We ran RPBE on Cr solute at the Σ3 (111)[1-10] STGB in fcc Cu (0.66 nm² per solute atom) (remark: the same calculation in r2SCAN missed its lab check) and found that its segregation energy at the preferred site with respect to the substitutional position in bulk Cu (negative = exothermic) is 0.03 eV.